Simulation summary

| compound | case | theory | effective coordination number of yttrium | mean bond length of yttrium atoms [Å] | effective coordination number of hafnium | mean bond length of hafnium atoms [Å] | effective coordination number of zirconium | mean bond length of zirconium atoms [Å] |
|---|---|---|---|---|---|---|---|---|
| polar orthorhombic (Pca21) Hf0.5Zr0.5O2 with Y on 6.25% of the cation sites and compensating vacancies on 1.56% of the O sites | (111) film at +2% biaxial strain, one quasi-random Hf15Zr15Y2O63 cell | r2SCAN+rVV10 | 6.4 | 2.274 | 6.6 | 2.141 | 6.5 | 2.149 |